DFT results

At the r2SCAN meta-GGA level, ordered NaBa0.5Sr0.5Bi (No. 115) (remark: without LO-TO splitting) shows a highest Γ-point phonon frequency of 155 cm^-1.
At the rVV10 level, Pb5SnS5Te (No. 156) (under biaxial strain of -1% in the (11-20) plane) (remark: without LO-TO splitting) shows a highest Γ-point phonon frequency of 232 cm^-1.
According to r2SCAN meta-GGA, Rb2ZnF6 (No. 225) (keeping the Rb2HgF6 lattice) (remark: without LO-TO splitting) has a highest Γ-point phonon frequency of 494 cm^-1.
According to PET-OMat-S (machine-learned potential), fluorite-type CoSi2 (No. 225) (shear strain of +2.25% between the [110] and [001] directions) (remark: without LO-TO splitting) has a highest Γ-point phonon frequency of 346 cm^-1.
At the r2SCAN meta-GGA level, Co2HfSi2 (No. 139) (under biaxial strain of -0.75% in the (100) plane) (remark: without LO-TO splitting) shows a highest Γ-point phonon frequency of 548 cm^-1.
At the HSE06 hybrid DFT level, NbVW2 (No. 65) (remark: without LO-TO splitting) shows a highest Γ-point phonon frequency of 262 cm^-1.
According to HSE06 hybrid DFT, CdIn4P4Se (R3m) (+1.2% shear strain between [1-100] and [11-20]) (remark: without LO-TO splitting) has a highest Γ-point phonon frequency of 331 cm^-1.
At the HSE06 hybrid DFT level, Ag2BiGaSe4 (I-4) (remark: without LO-TO splitting) shows a highest Γ-point phonon frequency of 224 cm^-1.
At the DFT (PBEsol) level, CuAuSn (No. 139) (+1.5% biaxial strain parallel to (001), zero out-of-plane strain) (remark: without LO-TO splitting) shows a highest Γ-point phonon frequency of 174 cm^-1.
According to DFT (PBEsol), ordered BeHg0.5Zn0.5Se2 (No. 8) (remark: without LO-TO splitting) has a highest Γ-point phonon frequency of 511 cm^-1.
Experimentally, Se (trigonal selenium, P3121) has a highest zone-centre phonon of 237 cm⁻¹ (single crystal, A1, Raman). According to r2SCAN+D3(BJ), Se (P3221) (remark: without LO-TO splitting) has a highest Γ-point phonon frequency of 277 cm^-1.
According to CHGNet 0.3.0 (machine-learned potential), Al4AsS3 (I4/mmm) (remark: without LO-TO splitting) has a highest Γ-point phonon frequency of 275 cm^-1.
At the DFT (PBEsol) level, CsPbBr3 (No. 167) (+3% biaxial strain parallel to (0001), zero out-of-plane strain) (remark: without LO-TO splitting) shows a highest Γ-point phonon frequency of 144 cm^-1.
At the PET-OMAD-S (machine-learned potential) level, SbInSe2 (No. 8) (remark: without LO-TO splitting) shows a highest Γ-point phonon frequency of 167 cm^-1.
At the DFT (PBEsol) level, In3P2 (No. 166) (keeping the In3As2 lattice) (remark: without LO-TO splitting) shows a highest Γ-point phonon frequency of 190 cm^-1.
According to DFT (PBEsol), Ta2WMo2C5 (No. 156) (remark: without LO-TO splitting) has a highest Γ-point phonon frequency of 734 cm^-1.